Calculated properties

With dielectric-dependent r2SCAN hybrid on r2SCAN geometries, we obtain for interstitial F at the In core of the 30° Shockley partial in InP in F-43m (Burgers vector 1/6⟨112⟩, line along ⟨110⟩, glide plane (111), core structure: glide set, with its core atoms paired along the line, one defect per 16.7 Å of line) (remark: the same calculation in r2SCAN missed its lab check in Si; includes the potential of a charged line, which depends on the cell) a defect–dislocation binding energy (>0 attractive), Fermi level 65% up the band gap, core charge +1, bulk charge -1 of 1.36 eV.

Calculations on N_Si at the perfect screw dislocation in Si in Fd-3m, No. 227 (Burgers vector 1/2⟨110⟩, line along ⟨110⟩, core structure: glide set, reconstructed with a double period, one defect per 15.4 Å of line) with HSE06 on r2SCAN geometries (remark: the same calculation in r2SCAN missed its lab check; the clean core has a lower form, which was corrected for) yield a dislocation binding energy for a Fermi level 0.22 eV above the valence band maximum, positive if attractive of 1.41 eV and a dislocation binding energy for a Fermi level 0.95 eV above the valence band maximum, positive if attractive of 1.58 eV.